First-principles data

r2SCAN gives Pd3Ti on amorphous Al2O3 (remark: a learned potential made the glass; this method failed a lab check: effective work function on HfO₂) an EWF of 4.53 eV. r2SCAN predicts that Pt3Os deposited on amorphous ZrO2 (remark: a learned potential made the glass; this method failed a lab check: effective work function on HfO₂) has an EWF of 4.91 eV. r2SCAN gives CaLa deposited on amorphous HfSiO4 (remark: a learned potential made the glass; this method failed a lab check: effective work function on HfO₂) an EWF of 3.65 eV. r2SCAN gives CoIn on amorphous HfSiO4 (remark: a learned potential made the glass; this method failed a lab check: effective work function on HfO₂) an EWF of 4.34 eV. r2SCAN predicts that PtRu deposited on amorphous SiO2 (remark: a learned potential made the glass) has an EWF of 4.92 eV, a vacuum WF of the gate electrode with the dielectric removed of 5.16 eV and a work of adhesion Wad for rigid separation of 0.441 J m-2. r2SCAN predicts that BaSi on amorphous Al2O3 (remark: a learned potential made the glass; this method failed a lab check: effective work function on HfO₂) has an EWF of 3.31 eV. r2SCAN predicts that NbSr deposited on amorphous Al2O3 (remark: a learned potential made the glass; this method failed a lab check: effective work function on HfO₂) has an EWF of 3.29 eV. r2SCAN gives OsTi deposited on amorphous HfSiO4 (remark: a learned potential made the glass; this method failed a lab check: effective work function on HfO₂) an EWF of 4.02 eV. r2SCAN gives Os3Ti on amorphous HfO2 (remark: a learned potential made the glass; this method failed a lab check: effective work function on HfO₂) an EWF of 4.14 eV. r2SCAN predicts that Al3Ba on amorphous Al2O3 (remark: a learned potential made the glass; this method failed a lab check: effective work function on HfO₂) has an EWF of 3.31 eV. r2SCAN gives Pt3Re deposited on amorphous SiO2 (remark: a learned potential made the glass) an EWF of 4.97 eV, a vacuum WF of the gate electrode with the dielectric removed of 5.13 eV and a work of adhesion Wad for rigid separation of 0.551 J m-2. r2SCAN predicts that MnRu on amorphous ZrO2 (remark: a learned potential made the glass; this method failed a lab check: effective work function on HfO₂) has an EWF of 4.40 eV.